Si on the Ta site at the (10-11) twin boundary in WC-type TaN (area per solute atom of 0.90 nm²) was studied in RPBE (remark: not checked against measurements), where its impurity segregation energy at the most favourable site with respect to a substitutional lattice site in bulk TaN (negative = exothermic) equals -1.13 eV.